Simulation summary

compound	symmetry	functional	remark	formation energy per atom [eV atom⁻¹]
BaMgLaTaO$_{6}$	F$\bar{4}$3m	BEEF-vdW	-	-3.14
Rb$_{2}$AuCuTe$_{2}$	C2/m	PET-OMat-S+D3(BJ) (machine-learned potential)	-	-0.54
MgZn$_{3}$STe$_{3}$	Amm2	PET-OMat-S (machine-learned potential)	-	-0.57
Sc$_{2}$CrPt$_{9}$	P4/mmm	LAK	doubtful: it includes the strain energy of another functional's geometry	-0.81